Q: What does LDA+U give for the (010) surface of TaVO5 [P21/m] (3.7 Å film)?
A: The electron affinity is 5.01 eV.

Q: What does LDA give for a sheet of β-GaSe [P63/mmc] (4 layers)?
A: The electron affinity is 4.50 eV.
In the lab, GaSe (phase not stated) shows an electron affinity of 3.35 eV.

Q: What does LDA give for the Bi2O2Se(101) surface [I4/mmm] (3.7 Å thick layer)?
A: The electron affinity is 3.84 eV.

Q: What does rSCAN give for the Ba2Te3(110) surface [I4_1md] (4.7 Å thick layer)?
A: The electron affinity is 2.96 eV.

Q: What does PBEsol+D3(BJ) give for a nanosheet of In2TeSe [R3m] (2 ML) (remark: doubtful)?
A: The electron affinity is 3.84 eV.

Q: What does BLYP give for the rock salt ScN(110) surface [Fm-3m] (9.6 Å thick layer)?
A: The electron affinity is 2.62 eV.

Q: What does r2SCAN give for the (010) surface of In5P3As2 [Cm] (8.6 Å film)?
A: The electron affinity is 4.00 eV.

Task: estimate the MS2 result for a nanosheet of Sn2ZrHfS8 [Pm] (2 ML).
Answer: electron affinity 5.31 eV

Q: What does HSE06 give for the Mg2Si(110) surface [Fm-3m] (11.2 Å thick layer)?
A: The electron affinity is 3.42 eV.

Q: What does PBEsol give for the AlGaAs2(11-20) surface [P3m1] (4.0 Å thick layer)?
A: The electron affinity is 3.79 eV.

Q: What does LDA give for the Mg4SSe3(11-20) surface [R3m] (10.3 Å thick layer)?
A: The electron affinity is 3.63 eV.

Q: What does PBEsol give for the AlGaInAs3(010) surface [Imm2] (4.1 Å thick layer)?
A: The electron affinity is 3.89 eV.